Calculations on a C atom (in CH3; bonded to 3 H, and to Si of the surface) of reacted InMe3 (split into C2H7InO (with OH from the slab, with no bond to the surface) and CH3 (on Si)) on Si(111) with a full monolayer of OH in on-top sites (adsorbate coverage of 0.87 per nm²) with PBEsol ΔSCF on r2SCAN+rVV10 geometries (remark: its lab check passed, but had no case like this; an idealized termination; other products may be lower) yield a C 1s BE (vs. E_vac of the adsorbate-free surface, one-point calibration to experiment) of 288.42 eV.
With harmonic transition-state theory on optB88-vdW//rev-vdW-DF2, we obtain for the surface reaction ZnI(ads) → Zn(ads) + I(ads) on Cu(111) (remark: the same calculation in rev-vdW-DF2 missed its lab check on barriers; no saddle was found on the path) a base-10 logarithm of the per-site reverse rate constant in s⁻¹ at 300 °C and unit coverages of 12.6.
With LAK ΔSCF on r2SCAN geometries, we obtain for an O atom (neighbours Ga at 2.02 Å (which has 5 O), Ga at 2.02 Å (5 O), In at 2.11 Å (5 O), In at 2.36 Å (6 O); 3.03 Å from the defect) at an O vacancy (charge 0; the missing O was bonded to 2 In and 2 Ga; nearest metals In at 1.8 Å, Ga at 1.8 Å, In at 2.1 Å, Ga at 2.3 Å and Ga at 3.7 Å) in amorphous oxide of In and Ga in the atomic ratio 2:1 (remark: not checked against measurements; a learned potential made the glass) a XPS chemical shift ΔEb of the O 1s level relative to its mean in the defect-free film of -0.11 eV.
With r2SCAN, we obtain for a Zn atom (bonded to 4 O; 3.24 Å from the defect) at an O vacancy holding one H (charge -1; as H on metal; the missing O was bonded to 2 Ga and 2 Zn; nearest metals Ga at 1.1 Å, Ga at 1.7 Å, Zn at 2.3 Å, Zn at 2.4 Å and Zn at 3.5 Å) in amorphous oxide of Ga and Zn in the atomic ratio 1:1 (remark: not checked against measurements; a learned potential made the glass; metals trap two of the electrons; without the cell's charged background, about 0.2 eV higher per unit of positive charge; with the core hole its sign may differ) an initial-state Zn 1s core-level binding energy shift relative to the Zn average in the defect-free film of 0.30 eV and an initial-state Zn 1s core-level shift (CLS) from the same atom's binding energy in the pristine structure of 0.03 eV.
With HSE06-D3(BJ)//r2SCAN+rVV10, we obtain for the ligand transfer F* + GeCl4 → Cl* + GeFCl3, which hands Cl to a top Sc atom (originally bonded to 5 F) on ScF3(100) at its fivefold site (1.62 nm² cell) (remark: not checked against measurements) a binding energy of the reactant on the surface before reaction (negative if bound) of -0.57 eV, a ΔE_rxn (separated reactants → separated products) of 0.22 eV, an energy of reaction from the isolated reactants to the adsorbed products, without desorption of -0.47 eV and a desorption energy of the product molecule of 0.69 eV.
Calculations on the gas-phase dissociative electron attachment e⁻ + BMe2(NC4H8) → BMe(NC4H8) + CH3⁻ (ligand: pyrrolidino) with ωB97M-V//ωB97X-D3(BJ) (remark: not checked against measurements) yield an Eth (thermochemical, 0 K) of 4.43 eV.
With r2SCAN on HSE06 geometries, we obtain for a tantalum–lanthanum defect pair (Ta_Zr–La_Zr) in monoclinic zirconium dioxide (#14) (charge -1, spin 1/2, about C1 symmetry, nucleus: La with 7 O at 2.27 to 2.46 Å, part of the defect, 3.38 Å from the atom with the most spin) a ∫(ρ↑ − ρ↓) dV over the atom's Voronoi cell of 0.003 electrons.
Calculations on the band of the symmetric C-H stretch of CH3 bonded to N (4 modes per cell) at the reacting site after the step O-SiMe3* + ZrCp(NMe2)3 → O-Zr(C5H5)(NMe2)2* + SiMe3(NMe2) (earlier: SiMe3(NMe2) binds at O-H and loses NMe2 as HNMe2) on (101) surface of α-cristobalite SiO2 with 4.9 Q³ silanols/nm² (cell area 1.6 nm²) with r2SCAN+rVV10 (remark: such values missed their lab check in r2SCAN+rVV10; the product may have lower forms) yield an intensity-weighted average harmonic wavenumber of 2951 cm^-1, a ν_anh (Morse estimate) of 2816 cm^-1 and a harmonic frequency with H replaced by D of 2120 cm^-1.
Calculations on nitrogen diffusing interstitially in hexagonal vanadium disilicide (#180) with RPBE on rescaled r2SCAN geometries (remark: not checked against measurements) yield an activation barrier for 3D migration neglecting zero-point vibrational energy of 0.92 eV and a migration energy Em for three-dimensional diffusion including r2SCAN ZPE of 0.88 eV.
Calculations on the aqueous oxidation of the Si-Si bond of Si(OH)3-Si(OH)3 (a cluster model of silicon) by HO2⁻ (3 further explicit waters, etchant at 1 mol/L, multistep oxidation) with ωB97M-V/SMD//B3LYP-D4 (remark: this method missed its lab check) yield a G_rel of the reactant complex (RC) at 25 °C, with the infinitely separated reactants set to zero of -14.8 kJ mol⁻¹, a ΔG at 25 °C from the separated reactants to the first transition state (Si–O bond formation with hydrogen transfer) of 5.1 kJ mol⁻¹, a Gibbs free energy of the intermediate (bond intact) relative to the separated reactants at 25 °C of -7.9 kJ mol⁻¹, a Gibbs free energy change from the free reactants to the second transition state (Si–O bond forms as the Si–Si and O–O bonds break, with 2 hydrogen transfers) at 25 °C of 10.4 kJ mol⁻¹ and a relative Gibbs energy of the post-reaction complex (25 °C, separated reactants as zero) of -620.9 kJ mol⁻¹.
Calculations on the removal of one surface atom as WO2F2(g) on (2×1) O/W(110) surface (1/2 ML O in 3-fold hollows) with an additional 7.1 adsorbed F per nm² (1.13 nm² surface cell) with rev-vdW-DF2//r2SCAN+rVV10 (remark: not checked against measurements; a rebuilt layer, which a real surface needn't reach; an upper bound) yield a minimum removal energy over the sites sampled, any ligands coming from the surface of 5.03 eV.
With RPBE on rescaled r2SCAN geometries, we obtain for a substrate-free layer, 0.67 nm thick, parallel to the (100) plane of tetragonal niobium phosphide (#109) (thickness: 4 atomic layers, top-side adsorbate: ordered F at 2.6 atoms/nm², temperature: 300 K, transport direction: [001]) (remark: not checked against measurements) a ballistic-limit G/W of 2.15 G₀/nm, a ballistic electrical conductance divided by cross-section area of 0.248 ×10¹⁵ S/m², an area-normalized ballistic conductance relative to bulk of 9.41, a conductivity ratio σ/σ_bulk assuming equal, constant relaxation times of 7.88 and a ballistic conductance relative to the clean film along the same crystal direction of 0.905.
With r2SCAN+rVV10, we obtain for the band of the torsion of CH3 bonded to N (mixed with the skeletal bend at Hf bonded to three N and two O; 3 modes per cell) at the reacting site after the step O-H* + Hf(NMe2)4 → O-Hf(NMe2)3* + HNMe2 on AlN(10-10) with 1 ML OH atop surface Al and 1 ML H atop surface N (one per site) (cell area 0.9 nm²) (remark: noisy force constants; the product may have lower forms; less sure, as it couples to atoms that were held) an intensity-weighted average harmonic wavenumber of 331 cm^-1 and a harmonic frequency with H replaced by D of 282 cm^-1.
Calculations on the etch step (*Ge)(*GeH)2Ge(OH) + H2O(g) + NH3(g) → (*Ge)(*GeH)Ge(OH)2 + *GeH2 + NH3(g) (H2O breaking the Ge-Ge chain bond, with NH3 as the proton's relay) on H/Ge(110) at a coverage of one H on every top-layer Ge atom (1.36 nm² surface cell) with r2SCAN+rVV10 yield a transition-state imaginary frequency ν‡ (lower limit) of 805 cm^-1.
With transition-state theory with Eckart tunneling on ωB97M-V//ωB97X-D3(BJ), we obtain for the gas-phase ligand-exchange reaction YCl3 + SiH2I2 → YCl2I + SiH2ClI (remark: not checked against measurements) a log10 of the per-collision reaction probability at 100 °C in the high-pressure limit of -7.3, a log10 of the per-collision reaction probability at 200 °C in the high-pressure limit of -6.9, a log10 of the per-collision reaction probability at 300 °C in the high-pressure limit of -6.7 and a log10 of the per-collision reaction probability at 400 °C in the high-pressure limit of -6.5.
Calculations on the reaction Si-Si + NH3 → Si-NH2 + H-Si of one molecule with one Si-Si bond in non-crystalline SiOₓ of composition x = 1.75 (Si40O70 cell) (one scissile bond of 2.37 Å chosen for a low-energy transition state, 3 O and 1 Si around the attacked Si, 3 O and 1 Si around the leaving Si at 107°, 110° and 112° to the scissile bond) with PBE0-D3(BJ) on r2SCAN+rVV10 geometries (remark: barely checked against measurements; the glass is a bond-switching model; probably about 0.2 eV too low, to judge by coupled cluster on molecules) yield a transition-state energy relative to the gas-phase molecule and pristine glass of 1.41 eV and a barrier height from the molecule's lowest-energy configuration adjacent to the bond of 2.06 eV.
Calculations on a Ga atom (neighbours O at 1.81, 1.86, 1.88 and 1.98 Å; nearest metal Ga at 2.78 Å; 2.11 Å from the defect) at an O vacancy (charge +2; the missing O was bonded to 1 In and 2 Ga; nearest metals Ga at 2.1 Å, Ga at 2.3 Å, In at 3.2 Å, In at 3.4 Å and Ga at 3.5 Å) in amorphous oxide with a metal composition of In:Ga:Zn = 1:2:1 with HSE06 on r2SCAN geometries (remark: such values missed their lab check; a learned potential made the glass; the structure isn't a minimum in HSE06; includes a lasting rearrangement of the glass) yield a ⁷¹Ga QCC (C_Q) of 34.0 MHz and an EFG asymmetry parameter η of 0.25.
Calculations on an O atom (bonded to 1 In and 2 Ga; 2.80 Å from the defect) at an O vacancy with one H 3.1 Å away (charge -1; as H on metal; the missing O was bonded to 1 Ga and 2 Zn; the metals nearest to the vacant site are Zn at 1.6 Å, Ga at 1.6 Å, Zn at 2.2 Å, Zn at 2.6 Å and In at 3.3 Å) in amorphous oxide with a metal composition of In:Ga:Zn = 2:1:1 with r2SCAN (remark: such values missed their lab check; a learned potential made the glass; the structure isn't a minimum in HSE06; it may ionize in a larger cell; metals trap two of the electrons, and in HSE06 such forms are almost never as stable as charge +1) yield a ¹⁷O quadrupolar coupling constant C_Q of 5.28 MHz and an EFG asymmetry parameter η of 0.18.
Calculations on the reaction CHCHCCH(O)CH2CH2CC* + O* → CCHCCH(O)CH2CH2CC* + OH* on Ir(100) with r2SCAN+rVV10//rev-vdW-DF2 (remark: not checked against measurements) yield a reaction energy with each species adsorbed separately of 0.19 eV.
With transition-state theory on r2SCAN+rVV10, we obtain for one NH3 molecule in borosilicate glass with four B to 15 Si (modelled as Si30B8O72) (at one cell's bottleneck, in a ring of 7 Si, 1 B and 8 O atoms, centred 2.19 Å from the nearest atom of the undisturbed glass, closest contact H to O 2.04 Å) (remark: not checked against measurements; the glass is a bond-switching model; may hold only below about 10^-2 Pa; a lower path may be missing; uncertain by an order of magnitude or more; a real film may be far more permeable) a log_10 of the 25 °C dilute-gas permeability through that cell, expressed in mol s⁻¹ m⁻¹ Pa⁻¹ of -31.8.
With r2SCAN+rVV10 on rev-vdW-DF2 geometries, we obtain for an ordered monolayer of the phosphonic acid C12H24F3O3P (R-PO(OH)2 → RPO3H* + ½ H2, R = 12,12,12-trifluorododecyl) on bare Al(111) substrate (4.84 × 10¹⁴ molecules/cm², 1 per cell) (remark: this kind of calculation missed its lab check; such changes were mostly too negative; a thicker slab binds a little more weakly) an overlayer-induced change in work function ΔW of -0.58 eV.
With r2SCAN, we obtain for a Zn atom (bonded to 4 O at 1.92 to 2.00 Å) in amorphous Ga-Zn oxide (Ga:Zn = 1:2) (defect-free, quenched sample 5) (remark: such values missed their lab check; a learned potential made the glass) a ⁶⁷Zn NQCC (C_Q) of -13.8 MHz and an EFG asymmetry parameter η of 0.80.
With HSE06 + one-dimensional multiphonon theory, we obtain for a vacancy–beryllium defect pair (V_Ga–Be_Ga) in gallium(III) arsenide (spin state with total moment 2 μB for defect charge -2 and 1 μB for defect charge -3) (remark: the pair isn't bound at some charges; from an extrapolated curve; other routes probably dominate; such values missed their lab check badly, and real capture can be far faster) a direct nonradiative multiphonon electron capture cross section at T = 300 K, initial charge state -2 of 1.5e-20 cm², a direct nonradiative multiphonon electron capture cross section at T = 150 K, initial charge state -2 of 6.8e-23 cm², a direct nonradiative multiphonon electron capture cross section at T = 450 K, initial charge state -2 of 1.5e-19 cm², a direct multiphonon electron capture coefficient at 300 K for the defect in charge state -2 of 7.1e-13 cm³/s and a local Arrhenius activation energy of the electron-capture cross-section σn at about 300 K, trap charge -2 before capture of 0.17 eV.
With r2SCAN on r2SCAN+rVV10 geometries, we obtain for a Hf atom (in a molecule with no bond to the surface; bonded to 4 O) of intact adsorbed Hf(OtBu)4 on β-Si3N4(0001) with 6.0 NH2 and 6.0 NH per nm² (coverage 0.67 per nm²) a Bader effective charge of hafnium in the ground state of 2.53 e, a net Bader charge of the core-ionized hafnium atom, core-hole charge included of 2.67 e and a Bader electron gain ΔN of the adsorbate in response to core ionization (overestimates the transferred charge) of 0.05.